At the r2SCAN level, Ti2S in P63/mmc (on the lattice of Ti2Se) shows a c33 of 222.3 GPa, a c44 of 74.47 GPa, a Hill-averaged Poisson ratio of 0.218, a polycrystalline longitudinal elastic wave velocity v_l of 6.580 km s⁻¹, a transverse elastic wave velocity in the polycrystal of 3.951 km s⁻¹ and a Debye temperature (elastic) of 500.8 K.
According to WC, AlB2-type niobium diboride has a density of electronic states g(E) within roughly 0.2 eV on either side of the Fermi level of 0.347 states/eV per atom and a ⟨v_F⟩ of 8.173 10⁵ m/s.